Calculated properties

crystal	space group	case	method	remark	quadrupolar coupling constant C_Q of ¹¹⁵In [MHz]	spin density integrated over the atom's Voronoi cell [electrons]
β-gallium(III) oxide	-	In_Ga-Mg_Ga, charge 0, spin 1/2, on the Ga site with 6 O at a mean 2.00 Å and the Ga site with 6 O at a mean 2.00 Å, about C1 symmetry, nucleus: In with 6 O at 2.08 to 2.20 Å, part of the defect, 4.8 Å from the atom with the most spin	r²SCAN on HSE06 geometries	-	124	0.000
IGZO (InGaZnO4)	P2/m	Vac_O, Ga and Zn ordered in rows, charge +1, spin 1/2, on the O site with 3 In and 1 Zn at a mean 2.12 Å, about Cs symmetry, nucleus: In with 6 O at 2.15 to 2.21 Å, 5.81 Å from the atom with the most spin	r²SCAN on HSE06 geometries	this charge is never the stable one	145	0.002
cubic indium(III) oxide	-	Be_In, charge 0, spin 1/2, on the In site with 6 O at a mean 2.19 Å, about C1 symmetry, nucleus: In with 6 O at 2.13 to 2.28 Å, 4.75 Å from the atom with the most spin	DD-PBE0 on HSE06 geometries	a lower, rearranged state exists	-87.7	0.001